## Li2Zn5TiS8 (P-4), (120) surface
r²SCAN results
surface energy: 0.69 J/m²